DFT results

[revPBE] HfSiSe [P4/nmm], (100) surface, slab thickness = 5.3 Å (remark: doubtful: it includes the strain energy of another functional's geometry): surface energy = 1.77 J/m2
[PBEsol] 4H-Au [P63/mmc], (0001) surface, slab thickness = 12.0 Å: surface energy = 0.94 J/m2 [lab value: Au (Fm-3m): mean surface energy 1.35 J/m² (solid-vapor interface)]
[PBEsol] YScInN3 [Imm2], (010) surface, 7.0 Å film: surface energy = 1.06 J/m2
[PBEsol] wurtzite ZnO, (10-10) surface, slab thickness = 8.5 Å: surface energy = 1.24 J/m2
[PBEsol] rock-salt HfN [Fm-3m], (001) surface, 18.0 Å film: surface energy = 1.73 J/m2
[PBE+D3] beta-Ge3N4, (0001) surface, slab thickness = 7.8 Å (remark: doubtful: it includes the strain energy of another functional's geometry): surface energy = 2.13 J/m2
[PW91] PdNiGe2 [P21/m], (010) surface, 5.3 Å film (remark: doubtful: it includes the strain energy of another functional's geometry): surface energy = 1.13 J/m2
[PBE] PtPdGeSi [Pmc21], (010) surface, 12.3 Å film: surface energy = 1.62 J/m2